Calculated properties

HgBi2O6 (P42/mnm); revTPSS; computed E_gap 0.00 eV